| formula | symmetry | experiment | functional | result |
|---|---|---|---|---|
| tetragonal Bi2Fe3Ir3Ti6V4 | I-4m2 | - | r2SCAN | density 9.47 g/cm³; energy above competing phases 86 meV/atom; cohesive energy 5.22 eV/atom; states at Fermi level 0.52 per eV per atom |
| tetragonal Li2S (lithium sulfide) | P4_2/mnm | Li2S (Fm-3m): cohesive energy 3.59 eV per atom (heats of formation); Li2S (phase not stated): density 1.68 g/cm³ (described as amorphous) | r2SCAN | density 1.40 g/cm³; energy above competing phases 113 meV/atom; cohesive energy 3.43 eV/atom |
| monoclinic CuNd3O6 | C2/m | - | r2SCAN | density 6.40 g/cm³; energy above competing phases 83 meV/atom |
| orthorhombic AlAs2In | Pna2_1 | - | r²SCAN+rVV10 | density 4.81 g/cm³; energy above competing phases 5 meV/atom; cohesive energy 3.61 eV/atom |
| rhombohedral Ge2KTe2Y2 | R-3m | - | r²SCAN+rVV10 | density 5.13 g/cm³; energy above competing phases 87 meV/atom; cohesive energy 4.42 eV/atom; states at Fermi level 0.31 per eV per atom |
| tetragonal O6SbTiV | P-42_1m | - | r²SCAN+U | density 5.37 g/cm³; energy above competing phases 10 meV/atom |
| hexagonal H2MgO4Pt | P6_3/m | - | r2SCAN | density 4.98 g/cm³; energy above competing phases 72 meV/atom; cohesive energy 4.30 eV/atom |
| CsYTe4 | P4/nmm | - | r²SCAN+rVV10 | density 5.71 g/cm³; energy above competing phases 72 meV/atom; cohesive energy 3.56 eV/atom; states at Fermi level 0.18 per eV per atom |
| cubic AgIn5Se8 | F-43m | - | r²SCAN+rVV10 | density 5.96 g/cm³; energy above competing phases -4 meV/atom; cohesive energy 3.35 eV/atom |
| monoclinic HgLi6S8Si3Te2 | C2 | - | r2SCAN | density 3.20 g/cm³; energy above competing phases 50 meV/atom; cohesive energy 3.60 eV/atom |
| tetragonal BaLaPt2Si6 | P4mm | - | r2SCAN | density 7.29 g/cm³; energy above competing phases 4 meV/atom; cohesive energy 5.30 eV/atom; states at Fermi level 0.29 per eV per atom |
| orthorhombic LuNi | Pnma | - | r2SCAN | density 10.54 g/cm³; energy above competing phases -48 meV/atom; cohesive energy 4.94 eV/atom; states at Fermi level 0.58 per eV per atom |
| rhombohedral B2CPa | R-3m | - | r2SCAN | density 9.61 g/cm³; energy above competing phases 63 meV/atom; cohesive energy 7.16 eV/atom; states at Fermi level 0.47 per eV per atom |
| Sr3Zn2As2S2 | C2/c | - | r²SCAN+rVV10 | density 4.52 g/cm³; energy above competing phases 140 meV/atom; cohesive energy 3.80 eV/atom |
| tetragonal Ni12Sb3Zn | P4/mmm | - | r2SCAN | density 9.68 g/cm³; energy above competing phases 20 meV/atom; cohesive energy 4.17 eV/atom; states at Fermi level 0.63 per eV per atom |
| monoclinic Mg2N5Nb3 | C2/m | - | r2SCAN | density 6.39 g/cm³; energy above competing phases 95 meV/atom; cohesive energy 5.92 eV/atom; states at Fermi level 0.22 per eV per atom |
| orthorhombic Ge5SbY10 | Amm2 | - | r2SCAN | density 5.57 g/cm³; energy above competing phases 7 meV/atom; cohesive energy 4.90 eV/atom; states at Fermi level 0.55 per eV per atom |
| Co3Ir | P21/m | - | r2SCAN | density 12.92 g/cm³; energy above competing phases 41 meV/atom; cohesive energy 5.29 eV/atom; states at Fermi level 0.80 per eV per atom |
| monoclinic ClCrO4Tm | C2/m | - | r2SCAN | density 4.94 g/cm³; energy above competing phases -32 meV/atom |
| tetragonal AgBHg2S4 | I-42m | - | r2SCAN | density 6.45 g/cm³; cohesive energy 2.98 eV/atom |
| tetragonal CaRh2Si2 | I4/mmm | - | r2SCAN | density 6.04 g/cm³; energy above competing phases -115 meV/atom; cohesive energy 5.51 eV/atom; states at Fermi level 0.28 per eV per atom |
| tetragonal Bi2CsHfTa16 | P4mm | - | r²SCAN+rVV10 | density 14.87 g/cm³; energy above competing phases 65 meV/atom; cohesive energy 7.32 eV/atom; states at Fermi level 1.06 per eV per atom |
| tetragonal CuNi3 | I4/mmm | - | r2SCAN | density 9.29 g/cm³; energy above competing phases 41 meV/atom; cohesive energy 4.42 eV/atom; states at Fermi level 0.84 per eV per atom |
| hexagonal CaNaSb | P-62m | - | r²SCAN+rVV10 | density 3.59 g/cm³; energy above competing phases -32 meV/atom; cohesive energy 3.01 eV/atom |
| monoclinic In2Te8Zr5 | C2/m | - | r²SCAN+rVV10 | density 6.55 g/cm³; energy above competing phases 174 meV/atom; cohesive energy 4.45 eV/atom; states at Fermi level 0.40 per eV per atom |
| hexagonal B2C4Hf3Sc2 | P6_3/mmc | - | r2SCAN | density 8.80 g/cm³; energy above competing phases 40 meV/atom; cohesive energy 7.28 eV/atom; states at Fermi level 0.23 per eV per atom |
| M'-lutetium tantalate | P2/c | LuTaO4 (phase not stated): density 9.75 g/cm³ | r2SCAN | density 9.77 g/cm³; energy above competing phases -64 meV/atom; cohesive energy 7.47 eV/atom |
| hexagonal Al3MnNb2 | P6_3/mmc | - | r2SCAN | density 5.73 g/cm³; energy above competing phases -29 meV/atom; cohesive energy 4.88 eV/atom; states at Fermi level 0.51 per eV per atom |
| tetragonal As4SiSnZn2 | I-4 | - | r2SCAN | density 5.14 g/cm³; energy above competing phases 7 meV/atom; cohesive energy 3.06 eV/atom |
| hexagonal B30CoNb14 | P6/mmm | - | r2SCAN | density 6.78 g/cm³; energy above competing phases 30 meV/atom; cohesive energy 6.93 eV/atom; states at Fermi level 0.28 per eV per atom |
| CsBa31Ti7PN32 | P1 | - | r²SCANh | density 5.70 g/cm³ |
| ZrPtAu2 | Pmmn | - | r2SCAN | density 16.06 g/cm³; energy above competing phases 15 meV/atom; cohesive energy 5.29 eV/atom; states at Fermi level 0.45 per eV per atom |